[DFT (r2SCAN)] α-Co2SiO4 (remark: the magnetic order is undecided): largest atomic moment = 2.58 μB, magnetisation = 0.00 T, lead of parallel spins over the best other order = -22 meV per magnetic atom; vs experimental value: ordered moment = 3.3 μB (olivine, for Co, neutron diffraction)